Calculated properties

* Y₂AuZn (P4/mmm, tetragonal), neutral missing Au atom (VAu), 32-site supercell: r²SCAN density of electronic states g(E) within roughly 0.4 eV on either side of the Fermi level 0.657 states/eV per atom